Simulation summary

Task: estimate the DFT (PBEsol) result for ordered AlP$_{0.5}$As$_{0.5}$ (space group P3m1).
Answer: calculated energy gap 1.60 eV

Task: estimate the DFT-LDA result for TaRhNi2 (space group I4/mmm).
Answer: calculated energy gap 0.00 eV